## Na2ZnO2 in Ibam, element: Na, temperature: 600, vacancies: 2
PET-MAD corrected by r2SCAN, by classical dynamics results
remark: perhaps an upper limit
log₁₀ D*(Na) (value or upper bound, 600 K, 2% Na vacancies, MD with a DFT-corrected MLIP): -5.97 cm²/s

## CaAc3 in Pm-3m
GGA-PBE results
total magnetic moment per atom: 0.00 Bohr magnetons per atom

## spinel MgY$_{2}$Te$_{4}$
r2SCAN+rVV10 results
total magnetic moment per atom: 0.00 Bohr magnetons per atom

## WS2, doped with 10^20.4 cm⁻³ Nb, grown at 950 °C with anion share 0.85
VASP (PBEsol) results
log₁₀ of the hole density in cm⁻³: 20.40
acceptor ionization energy: 0.110 eV
thermodynamic supersaturation: -0.327 eV

## V$_{2}$TlCs$_{3}$O$_{6}$F$_{2}$ in P$\bar{3}$m1, #164
derived from our DFT code (HSE06), and from the study of self-trapping (r2SCAN, with the carrier's self-interaction removed) results
calculated band-gap energy reduced by the depth of the small hole polaron level: 2.25 eV

## AlZrPd$_{2}$ (01$\bar{1}$8) in R$\bar{3}$m, #166
r²SCAN results
work function φ: 4.02 eV

## iodine pentafluoride in Cm, #8
r²SCAN results
maximum eigenvalue of the hole effective-mass tensor: 17.4 m₀
vertical energy spacing from the valence band edge to the next band below: 1.09 eV
smallest splitting between the lowest and next conduction bands near the conduction band minimum: 0.69 eV
minimum VB1–VB2 splitting over states near the VBM: 0.93 eV

## antifluorite dimagnesium carbide
r2SCAN+rVV10 results
volume: 13.2 Å³ per atom

## SnRe51 in P-6
GGA-PBEsol results
volumetric mass density: 20.97 g/cm3
DOS at E$_{F}$: 0.78 per eV per atom

## titanium aluminum carbide 312 in P6$_{3}$/mmc, #194
GGA-PBEsol results
volumetric mass density: 4.33 g/cm3
DOS at E$_{F}$: 0.30 per eV per atom
lab value: density = 4.25 g/cm³ (hexagonal MAX phase, theoretical density)

## spinel zinc gallate
DD-r2SCANH with spin-orbit coupling results
calculated bandgap energy: 5.64 eV

## Al$_{2}$B$_{3}$ in R$\bar{3}$m, #166
r²SCAN results
total magnetic moment per atom: 0.00 Bohr magnetons per atom

## PaFrO$_{3}$ (100) in Pm$\bar{3}$m, #221
r2SCAN+rVV10 results
surface energy γ: 0.85 J m-2

## AgGeIO6 in P312
r2SCAN+rVV10 results
calculated bandgap energy: 0.51 eV

## La2ScAlO6 in R-3
r²SCAN results
total magnetic moment per atom: 0.00 Bohr magnetons per atom

## ZrScF$_{7}$ in P1, #1
r²SCAN results
volume: 13.2 Å³ per atom

## YSnSbO6 in P-31c
HSE results
calculated bandgap energy: 4.98 eV

## Si: the Si(001) surface with 2 Br and 1 H added, and 2 Si removed, structure 5b4c83
Our DFT code (PBEsol) results
net change in energy since the start: -2.91 eV

## NaTe$_{2}$O$_{4}$Cl in P4/mmm, #123
r2SCAN+rVV10 results
volumetric mass density: 5.31 g/cm3
decomposition energy ΔE$_{d}$ (compound minus competing phases): 104 meV atom⁻¹
atomization energy per atom: 3.63 eV/atom

## arsenic defect in Ga$_{30}$In$_{6}$N$_{36}$
VASP (HSE06 on PBE+U geometries) results
trap level above the valence band edge: 0.5535 eV
capture barrier for holes: 0.0847 eV
PL energy: 1.79 eV
rate coefficient for radiative electron capture: 3.30 10⁻¹³ cm³/s

## Mg15Os6Sb2H36 in P-3m1
HSE results
calculated smallest valence-to-conduction band separation at the same k-point: 2.01 eV

## YHSe in R$\bar{3}$m, #166, no spin
r2SCAN+rVV10 results
volumetric mass density: 4.26 g/cm3
atomization energy per atom: 4.45 eV/atom

## RhBiTe in P2$_{1}$/c, #14
r2SCAN+rVV10 results
volume: 24.2 Å³ per atom

## AlAuBa$_{2}$ (001) in Amm2, #38
r²SCAN results
surface energy γ: 0.36 J m-2